Computed values

When α-calcium (at 6 GPa) is calculated with PET-OMAD-S (machine-learned potential), the incompressibility is 34 GPa. When Ca (Fm-3m) at ambient pressure is measured, the bulk modulus is 18.26 GPa. We ran DFT-PBE on Al₂TaTi [P4/mmm, tetragonal] (remark: without LO-TO splitting) and found that its top zone-centre optical mode is 302 1/cm.